transition state 3 of OH⁻/N(CH3)4⁺ attack on the Si-Ge bond of the SiGe model cluster SiH2(OH)-GeH3 in water (3 further explicit waters, etchant at 1 mol/L, its parts already together, associative path; at this point: H transfer) was studied in B3LYP-D4/C-PCM, where its d(Si–Ge) for the bond to the leaving group equals 4.148 angstrom and its imaginary frequency magnitude equals 1395 cm⁻¹.
Within B3LYP-D4/C-PCM, the second transition state in the aqueous oxidation of the Si-Ge bond of SiH2(OH)-GeH3 (a cluster model of SiGe) by H2O2 with NH3 (3 further explicit waters, etchant at 1 mol/L, its parts already together, multistep oxidation; at this point: Ge-O forms, Si-Ge breaks, O-O breaks and H transfer) is found to have a d(Si–Ge) for the bond to the leaving group of 2.551 angstrom and an imaginary frequency magnitude of 303 cm⁻¹.
Within B3LYP-D4/C-PCM, the first transition state for cleavage of the Si–Ge bond in the SiGe cluster model SiH2(GeH3)-GeH3 by OH⁻ in aqueous solution (6 further explicit waters, etchant at 1 mol/L, associative path; at this point: Si-O forms) is found to have a d(Si–Ge) for the bond to the leaving group of 2.388 angstrom, an imaginary frequency magnitude of 125 cm⁻¹, a length of the forming Si–O bond of 2.290 angstrom and an angle of the bond being formed to the leaving-group bond of 82 °.
the second transition state for Si–Ge bond cleavage in SiH2(GeH3)-GeH3 (SiGe cluster model) by HF in aqueous solution (1 further explicit water, etchant at 1 mol/L, associative path; at this point: Si-Ge breaks and H transfer) was studied in B3LYP-D4/C-PCM, where its d(Si–Ge) for the bond to the leaving group equals 2.903 angstrom and its imaginary frequency magnitude equals 291 cm⁻¹.